First-principles data

| crystal | functional | remark | result |
|---|---|---|---|
| CaZrO3/BaTiO3 heterostructure on a (001) CaZrO3 substrate | a dielectric-dependent hybrid+SOC | this method failed a lab check: barrier for electrons | conduction band offset (BaTiO3 relative to CaZrO3) -2.168 eV |
| Be(0001) deposited on TiSi(210) | r²SCAN+rVV10 | - | metal–substrate distance 1.77 angstrom |
| ScNiBi(110) on cubic C(110) | r²SCAN+rVV10 | - | shortest distance across the interface 2.08 angstrom |
| Mg(0001) deposited on Ta2C(01−12) | r²SCAN+rVV10 | - | work of separation (WoS) 2.62 J m⁻²; Wad (capped at 2γ_metal) 1.33 J m⁻²; contact angle θ 0 degrees; metal–substrate distance 1.90 angstrom |
| Cmcm CrB(010) on C2/m BiS2(10-1) | r²SCAN+rVV10 | - | shortest distance across the interface 2.03 angstrom; interfacial dipole energy -0.77 eV |
| RuAl(110) on BN(110) (zinc blende structure) | r²SCAN+rVV10 with HSE06 band edges | - | Schottky barrier Φn 3.26 eV |
| double-layer TiSe3 | r²SCAN+rVV10 | this method failed a lab check: work of separation | interlayer separation energy 0.35 J m⁻² |
| TaO2(110) on InP(110) | r²SCAN+rVV10 | this method failed a lab check: work of separation | work of interfacial separation 0.89 J m⁻² |
| CuPd(110) deposited on B-terminated NbB2(0001) | r²SCAN+rVV10 | - | work of separation (WoS) 3.77 J m⁻²; Wad (capped at 2γ_metal) 3.77 J m⁻²; contact angle θ 21 degrees; metal–substrate distance 1.81 angstrom |
| P42/mnm Ti2N(111) on P-6m2 WN(10-10) | r²SCAN+rVV10 | - | work of interfacial separation 4.24 J m⁻²; shortest distance across the interface 1.94 angstrom; contact potential difference Φ(Ti2N) − Φ(WN) -0.77 eV |
| Pmn21 WTe2(001) on F-43m LuNiSb(110) | r²SCAN+rVV10 | this method failed a lab check: work of separation | work of interfacial separation 0.87 J m⁻² |
| NdSe(100) on Sc2O3(100) | r²SCAN+rVV10 | this method failed a lab check: work of separation | work of interfacial separation 1.49 J m⁻² |
| crystalline Ta3TiN4 on top of a-ZrO2, with 7 O/nm² at the interface | r²SCAN with HSE06 band edges | a learned potential made the glass; doubtful | Schottky barrier Φp 3.133 eV |
| Mg(0001) on LiTaO3(10−10) (lithium niobate structure) | r²SCAN+rVV10 | this method failed its lab check | work of separation (WoS) 1.11 J m⁻²; Wad (capped at 2γ_metal) 1.11 J m⁻²; contact angle θ 48 degrees |
| F-43m TmNiSb(110) on Fd-3m La2Hf2O7(110) | r²SCAN+rVV10 with HSE06 band edges | 4f levels left out | valence band offset (TmNiSb relative to La2Hf2O7) 4.36 eV; conduction band offset (TmNiSb relative to La2Hf2O7) -1.16 eV |
| Y2Ti2O7(100) on ScTaO4(010) | r²SCAN+rVV10 with HSE06 band edges | - | valence band offset (Y2Ti2O7 relative to ScTaO4) -0.61 eV; conduction band offset (Y2Ti2O7 relative to ScTaO4) -1.90 eV |
| CaGa4O7(100) on rhombohedral MoS2(0001) | r²SCAN+rVV10 | - | work of interfacial separation 0.57 J m⁻²; shortest distance across the interface 2.62 angstrom; interfacial dipole energy 1.26 eV |
| Mo3Ga(100) on CoSi(100) | r²SCAN+rVV10 | - | work of interfacial separation 3.70 J m⁻²; shortest distance across the interface 2.29 angstrom; contact potential difference Φ(Mo3Ga) − Φ(CoSi) -0.44 eV |
| ZnTe(100) on SrS(100) | r²SCAN+rVV10 | - | work of interfacial separation 0.69 J m⁻²; shortest distance across the interface 2.37 angstrom; interfacial dipole energy 1.62 eV |
| Pm-3m PrMg(100) on Fm-3m RbBr(100) | r²SCAN+rVV10 | - | shortest distance across the interface 3.24 angstrom; interfacial dipole energy 1.29 eV |
| Ni(111) on Bi2Te3(0001) | r²SCAN+rVV10 | this method failed a lab check: work of separation | work of interfacial separation 1.43 J m⁻² |
| tetragonal GeO2(100) on orthorhombic perovskite BaTiO3(100) | r²SCAN+rVV10 | - | work of interfacial separation 1.08 J m⁻²; shortest distance across the interface 1.81 angstrom; interfacial dipole energy 1.21 eV |
| Sc3Si5 on Si(110), with segregated Zn | r²SCAN with HSE06 band edges | this method failed its lab check | Schottky barrier Φn 0.38 eV; Schottky barrier Φp 0.74 eV |
| Ni3Se2(10-11)/Ba2PCl(10-14) contact | r²SCAN+rVV10 with HSE06 band edges | this method failed a lab check: a barrier's change between two metals on one substrate | Schottky barrier Φn 1.17 eV; Schottky barrier Φp 0.65 eV |